At the PBEsol level, Cu$_{5}$Pd intermetallic (P4/mmm) shows a bulk modulus of 174 GPa. According to WC, HgLi$_{2}$SiSe$_{4}$ (I-42m) has an elastic constant C13 of 29.58 GPa, an elastic constant C33 of 41.33 GPa, an elastic constant C44 of 10.72 GPa, a Poisson's ratio (Hill average) of 0.359, a longitudinal speed of sound in a polycrystal of 3.314 km/s and a transverse speed of sound in a polycrystal of 1.553 km/s. According to HSE06, Ge2ZrSnO6 (Pm) has a computed band gap of 3.63 eV. According to HSE06, InAsS$_{4}$ (I-4) has an electron effective mass of 0.92 m_e.